Crystal  Space group  System  Method  Remark  Result  measured
SrLaCu<sub>2</sub>As<sub>2</sub>  #164  -  HSE  -  theoretical bandgap energy 0.00 eV  -
SiBr<sub>2</sub>Cl  #12  -  BEEF-vdW  without LO-TO splitting  highest optical phonon frequency at Γ 564 cm-1  -
MgBiSbF<sub>8</sub>  #8  -  r2SCAN+D3(BJ)  -  conduction-band effective mass 1.87 m0  -
CdGdPtGe<sub>2</sub>  #22  -  GGA-PBEsol  -  cell length a 5.900 Å; unit-cell parameter b 5.920 Å; unit-cell parameter c 10.97 Å; theoretical density 10.57 g/cm³; mean nearest-neighbor separation 2.637 Å; mean bond length at the Pt site for 4-fold coordination 2.596 Å  -
akimotoite (magnesium metasilicate)  -  applied [11-20]–[0001] shear of +6.75%  optB86b-vdW  -  theoretical min. direct gap 6.425 eV  unstrained MgSiO3 (enstatite, Pbca): band gap = 8.8 eV (300 K, normal-incidence specular reflectance)
BaPt2Cd  R-3m  -  PET-OMat-S (machine-learned potential)  -  atomic volume 26.8 Å³/atom  -
K<sub>4</sub>CdP<sub>2</sub>  #166  -  GGA-PBEsol  -  c<sub>44</sub> 5.84 GPa; frequency of the highest optical mode at Γ in the computed cell 344.4 cm-1; VRH Poisson's ratio 0.288; longitudinal wave speed c<sub>L</sub> in a polycrystal 3.625 km s⁻¹; v<sub>t</sub> (polycrystal) 1.979 km s⁻¹; elastic-constant Debye temperature T<sub>D</sub> 200.6 K  -
ZrV2N3  P4/mmm  -  PET-OMat-S (machine-learned potential)  -  formation energy per atom -1.20 eV/atom  -
Ga<sub>2</sub>TeSe  #166  -  GGA-PBEsol  -  c-axis resistivity–mean free path product 10.46 10⁻¹⁶ Ω m²; VRH Poisson's ratio 0.336; longitudinal wave speed c<sub>L</sub> in a polycrystal 3.781 km s⁻¹; v<sub>t</sub> (polycrystal) 1.881 km s⁻¹; elastic-constant Debye temperature T<sub>D</sub> 223.6 K  -
RbIrSe<sub>2</sub>  #164  -  GGA-PBEsol  doubtful  average ε<sub>∞</sub> 10.35; average lattice thermal conductivity at room temperature 8.745 W m-1 K-1; κ<sub>L</sub> (⊥ c, 300 K) 11.93 W m-1 K-1; c-axis lattice thermal conductivity at room temperature 2.375 W m-1 K-1; direction-averaged lattice contribution to the thermal conductivity at room temperature with every element isotopically pure 9.041 W m-1 K-1; directionally averaged long-wavelength refractive index 3.217  -
Cu2NbTa2W  Cmmm  -  optPBE-vdW  -  formation energy per atom 0.10 eV/atom  -
MgHg<sub>2</sub>BeTe<sub>4</sub>  #115  -  HSE  -  atomic volume 31.3 Å³/atom  -
Pb<sub>4</sub>CdS<sub>5</sub>  #166  -  GW (G₀W₀@PBE)  -  theoretical min. direct gap 0.760 eV  -
Sc<sub>2</sub>AlN<sub>3</sub>  #12  applied [010]–[100] shear of +1.5%  r²SCAN  -  theoretical min. direct gap 1.710 eV  -
CsZnInBr6  P312  -  HSE  -  theoretical density 3.847 g/cm³; mean nearest-neighbor separation 2.758 Å; cell length a 6.907 Å; unit-cell parameter c 8.279 Å; mean bond length at the Br site for 2-fold coordination 2.665 Å  -
LaIr3Rh2  P6/mmm  -  MS-PBEl  -  formation energy per atom -0.31 eV/atom  -